Crystal  Space group  System  Method  Density of states N(E) averaged over approximately E_F ± 0.2 eV [states/eV per atom]
HfIn2(001) slab  I4_1/amd  6.7 Å thick film  r2SCAN+SOC  0.497